DFT results

When the (010) surface plane of Al2BAs3 (space group Imm2, orthorhombic) (11.4 Å thick) is calculated with PBEsol, the theoretical band gap is 0.51 eV.

We ran r2SCAN on the (100) surface of CdZn4S4Se (space group I-4m2) (5.8 Å film) and found that its theoretical band gap is 2.34 eV.